Computed values

c-BN, pair made of the B vacancy and O at the N position (V_B–O_N), charge +1, spin 3/2, about C3v symmetry, nucleus: B with 4 N at 1.56 Å, 3.82 Å from the atom with the most spin, mean of 6 alike by r2SCAN on HSE06 geometries (remark: a state with opposed spins is lower; not HSE06's ground state; in a test radical the isotropic part was over 25% off the all-electron value) → isotropic hyperfine parameter a for ¹¹B 0.66 MHz, axial part b of the boron-11 hyperfine tensor (where A∥ = a + 2b) 0.38 MHz